DFT results

wurtzite GaN in P63mc, Hg on Ga's site, charge 0, spin 1/2, about Cs symmetry, nucleus: Ga with 4 N at 1.94 to 1.95 Å, 1.95 Å from the atom with the most spin by HSE06 hybrid DFT => ⁶⁹Ga quadrupolar coupling constant CQ 13.7 MHz, ηQ 0.09, spin density integrated over the atom's Voronoi cell -0.003 electrons, net s-electron spin within the atom's projector augmented-wave sphere -0.004 electrons, p contribution to the site's PAW-sphere spin magnetisation -0.008 electrons, d-orbital spin population in the atom's PAW sphere 0.008 electrons
beta-Ga2O3 in C2/m, Zn–Hf complex (Zn_Ga–Hf_Ga), charge +1, spin 1/2, on the Ga site with 4 O at a mean 1.84 Å and the Ga site with 6 O at a mean 2.00 Å, about C1 symmetry, nucleus: Ga with 6 O at 1.92 to 2.06 Å, 2.02 Å from the atom with the most spin by PBEsol on HSE06 geometries (remark: the sign means little, as η is near 1) => ⁶⁹Ga quadrupolar coupling constant CQ 9.68 MHz